First-principles data

crystal, system, theory, remark, minimum E_seg with respect to an equivalent bulk TiSi2 site (negative if bound) [eV]
Ru occupying Si sites at the (131) twin plane in C54 TiSi2, "1.37 solute atoms nm⁻², cell setting with a shortest and c longest", r2SCAN meta-GGA, not checked against measurements, -1.44